Calculations on the gas-phase reaction Cl2 → 2 Cl with optB88-vdW//PBE0-D3(BJ) (remark: not checked against measurements) yield a molar reaction enthalpy at 298 K of 254.9 kJ/mol. Calculations on the gas-phase reaction CoCp(CO)2 + SiH(NH2)3 → CoH(CO)2 + Si(NH2)3(cyclo[CHCHCHCHCH]) (second reactant: a molecular model of a hydride on nitride; surface modeled: silicon nitride) with PBE0-D3(BJ)//ωB97X-D3(BJ) (remark: not checked against measurements) yield a ΔH of reaction at 298 K of 181.3 kJ/mol. With PBE0-D3(BJ)//ωB97X-D3(BJ), we obtain for the gas-phase reaction HfCpCl3 + cyclo[CH2SiH2CH2SiH2] → Hf(CH2SiH2CH2SiH2(cyclo[CHCHCHCHCH]))Cl3 (second reactant: a molecular model of a carbosilane ring of two Si; surface modeled: a low-k organosilicate) (remark: not checked against measurements; the new group bends back onto the metal, which a surface may not allow) a ΔH of reaction at 298 K of 66.8 kJ/mol. Calculations on the gas-phase reaction cyclo[C(CH2CH3)(SiH3)CHCHCHCH] → cyclo[CH(CH2CH3)CHCHCHCH] + SiH2 with PBE0-D3(BJ) (remark: not checked against measurements) yield a molar reaction enthalpy at 298 K of 258.1 kJ/mol and a ΔS at 298 K and 1 bar of 167 J/(mol K).